DFT results

Compound, Space group, System, Method, Result
CuAl3P2Se2, P-4m2, -, "PBEsol, with HSE06's band energies", "relative contribution of acoustic modes to the resistivity of holes, to the nearest 5% 5 %; hole momentum relaxation time 31 fs; μ_h along c (tetragonal, trigonal or hexagonal) 35 cm² V⁻¹ s⁻¹; hole mobility along the highest-mobility axis (full matrix elements) 61 cm² V⁻¹ s⁻¹; absolute value of the Seebeck coefficient S at p = 10¹⁸ cm⁻³ (p-type, same model) 510 uV/K; hole DOS effective mass from the HSE06 band structure 1.40 mₑ"
K3Ag3P2, R-3m, -, "PBEsol, with HSE06's band energies", "relative contribution of acoustic modes to the resistivity of holes, to the nearest 5% 0.00 %; hole momentum relaxation time 15 fs; μ_h along c (tetragonal, trigonal or hexagonal) 15 cm² V⁻¹ s⁻¹; hole mobility along the highest-mobility axis (full matrix elements) 34 cm² V⁻¹ s⁻¹; absolute value of the Seebeck coefficient S at p = 10¹⁸ cm⁻³ (p-type, same model) 510 uV/K; hole DOS effective mass from the HSE06 band structure 1.01 mₑ"
MgS, F-43m, -, "PBEsol, with HSE06's band energies", "relative contribution of acoustic modes to the resistivity of holes, to the nearest 5% 30 %; hole momentum relaxation time 9 fs; hole mobility along the highest-mobility axis (full matrix elements) 9 cm² V⁻¹ s⁻¹; absolute value of the Seebeck coefficient S at p = 10¹⁸ cm⁻³ (p-type, same model) 630 uV/K; hole DOS effective mass from the HSE06 band structure 3.53 mₑ; μ(m*_DOS/m_0)^(3/2) for holes 57 cm² V⁻¹ s⁻¹"
Al2TeS2, I4_1md, -, "PBEsol, with HSE06's band energies", "relative contribution of acoustic modes to the resistivity of holes, to the nearest 5% 15 %; hole momentum relaxation time 5 fs; μ_h along c (tetragonal, trigonal or hexagonal) 1 cm² V⁻¹ s⁻¹; hole mobility along the highest-mobility axis (full matrix elements) 4 cm² V⁻¹ s⁻¹; absolute value of the Seebeck coefficient S at p = 10¹⁸ cm⁻³ (p-type, same model) 680 uV/K; hole DOS effective mass from the HSE06 band structure 8.33 mₑ"
aluminum telluride (Al2Te3), Cc, -, "PBEsol, with HSE06's band energies", "relative contribution of acoustic modes to the resistivity of holes, to the nearest 5% 10 %; hole momentum relaxation time 17 fs; hole mobility along the highest-mobility axis (full matrix elements) 80 cm² V⁻¹ s⁻¹; absolute value of the Seebeck coefficient S at p = 10¹⁸ cm⁻³ (p-type, same model) 440 uV/K; hole DOS effective mass from the HSE06 band structure 0.88 mₑ; μ(m*_DOS/m_0)^(3/2) for holes 37 cm² V⁻¹ s⁻¹"
CuAl5Te8, P-42m, -, "PBEsol, with HSE06's band energies", "relative contribution of acoustic modes to the resistivity of holes, to the nearest 5% 5 %; hole momentum relaxation time 26 fs; μ_h along c (tetragonal, trigonal or hexagonal) 35 cm² V⁻¹ s⁻¹; hole mobility along the highest-mobility axis (full matrix elements) 62 cm² V⁻¹ s⁻¹; absolute value of the Seebeck coefficient S at p = 10¹⁸ cm⁻³ (p-type, same model) 450 uV/K; hole DOS effective mass from the HSE06 band structure 0.94 mₑ"
CuAlTeSe, Cc, -, "PBEsol, with HSE06's band energies", "relative contribution of acoustic modes to the resistivity of holes, to the nearest 5% 5 %; hole momentum relaxation time 77 fs; hole mobility along the highest-mobility axis (full matrix elements) 350 cm² V⁻¹ s⁻¹; absolute value of the Seebeck coefficient S at p = 10¹⁸ cm⁻³ (p-type, same model) 380 uV/K; hole DOS effective mass from the HSE06 band structure 0.53 mₑ; μ_W for holes 87 cm² V⁻¹ s⁻¹"
MgBeSe2, I-42d, -, "PBEsol, with HSE06's band energies", "relative contribution of acoustic modes to the resistivity of holes, to the nearest 5% 10 %; hole momentum relaxation time 28 fs; μ_h along c (tetragonal, trigonal or hexagonal) 63 cm² V⁻¹ s⁻¹; hole mobility along the highest-mobility axis (full matrix elements) 63 cm² V⁻¹ s⁻¹; absolute value of the Seebeck coefficient S at p = 10¹⁸ cm⁻³ (p-type, same model) 450 uV/K; hole DOS effective mass from the HSE06 band structure 0.85 mₑ"
GaAl3P4, P-43m, -, "PBEsol, with HSE06's band energies", "relative contribution of acoustic modes to the resistivity of holes, to the nearest 5% 30 %; hole momentum relaxation time 45 fs; hole mobility along the highest-mobility axis (full matrix elements) 120 cm² V⁻¹ s⁻¹; absolute value of the Seebeck coefficient S at p = 10¹⁸ cm⁻³ (p-type, same model) 500 uV/K; hole DOS effective mass from the HSE06 band structure 1.38 mₑ; μ(m*_DOS/m_0)^(3/2) for holes 200 cm² V⁻¹ s⁻¹"
Ti3GeO8, C222, -, "PBEsol, with HSE06's band energies", "relative contribution of acoustic modes to the resistivity of holes, to the nearest 5% 5 %; hole momentum relaxation time 11 fs; hole mobility along the highest-mobility axis (full matrix elements) 6 cm² V⁻¹ s⁻¹; absolute value of the Seebeck coefficient S at p = 10¹⁸ cm⁻³ (p-type, same model) 660 uV/K; hole DOS effective mass from the HSE06 band structure 6.13 mₑ; μ(m*_DOS/m_0)^(3/2) for holes 87 cm² V⁻¹ s⁻¹"
ReO3-type CaHfF6, -, -, "PBEsol, with HSE06's band energies", "relative contribution of acoustic modes to the resistivity of holes, to the nearest 5% 10 %; hole momentum relaxation time 2 fs; hole mobility along the highest-mobility axis (full matrix elements) 0.0 cm² V⁻¹ s⁻¹; absolute value of the Seebeck coefficient S at p = 10¹⁸ cm⁻³ (p-type, same model) 790 uV/K; hole DOS effective mass from the HSE06 band structure 16.34 mₑ; μ(m*_DOS/m_0)^(3/2) for holes 31 cm² V⁻¹ s⁻¹"
SrSn3S4, R3m, carriers: holes, "PBEsol, with HSE06's band energies", "relative contribution of acoustic modes to the resistivity of holes, to the nearest 5% 5 %; hole DOS effective mass from the HSE06 band structure 0.35 mₑ"